Computed values

| crystal | space group | case | theory | electron-phonon resistivity at 300 K [micro-ohm cm] | expt. |
|---|---|---|---|---|---|
| Ga₂ZnTi | P4/mmm | - | DFT-PBEsol | 8 | - |
| Ta₂W₃C₅ | P6̄m2 | - | DFT-PBEsol | 27 | - |
| InRu₂Hf | Fm3̄m | - | DFT-PBEsol | 30 | - |
| Al₃CuLa₃Ge₂ | P6̄2m | - | DFT-PBEsol | 90 | - |
| Nb₂SiP | P4mm | - | DFT-PBEsol | 27 | - |
| AuLaSi₂ | R3̄m | lattice fixed to that of LaRhSi₂ | DFT (r2SCAN) | 32 | - |
| Hf₂CS | R3̄m | - | DFT-PBEsol | 30 | - |
| Ni₂Nb₃ | I4/mmm | - | DFT (r2SCAN) | 27 | - |
| RuO2 | P42/mnm | - | DFT-PBEsol | 39 | resistivity 50 μΩ cm |
| RuIrW₂ | Cmmm | - | DFT-PBEsol | 11 | - |
| CuPd₂Mg₃ | P4/mmm | - | DFT (r2SCAN) | 6 | - |
| body-centered tetragonal indium metal | - | +3% (100) biaxial strain, out-of-plane dimension fixed | DFT-PBEsol | 11 | unstrained In (face-centred tetragonal, I4/mmm): resistivity 8.8 μΩ cm |
| IrV₂Ti | F4̄3m | - | DFT-PBEsol | 10 | - |
| PdRh | P3̄m1 | - | DFT-PBEsol | 13 | - |
| Ag₂PdTi | Pmmn | - | DFT (r2SCAN) | 32 | - |
| RuRh3Al4 | P4/mmm | - | DFT (r2SCAN) | 4 | - |
| TaMo | Amm2 | - | DFT-PBEsol | 7 | - |
| NiCuW₂ | P4/mmm | - | DFT-PBEsol | 20 | - |
| AlCu₂Ca | P6₃/mmc | - | DFT-PBEsol | 7 | - |
| Ni₃Pt₃Ge₂Si | P6̄2m | - | DFT (r2SCAN) | 23 | - |
| NbO | Pm-3m | at 7.5 GPa | DFT (r2SCAN) | 16 | NbO (Pm-3m) at ambient pressure: resistivity 20 μΩ cm (300 K, approximate, NbOx with x 0.98 to 1.02) |
| TiZr2Si2 | P4/mbm | on the lattice of TiTa2Si2 | DFT (r2SCAN) | 33 | - |
| Mo₂TaCN₂ | Cm | - | DFT-PBEsol | 21 | - |
| CuIr₂Ti | I4/mmm | - | DFT-PBEsol | 22 | - |